Calculated properties

Compound  Space group  Theory  Enthalpy of formation [eV atom⁻¹]
KRbAuBr3I  Pm, #6  SOGGA11  -1.0
Ga2AsBi  I-42d, #122  PBEsol  -0.1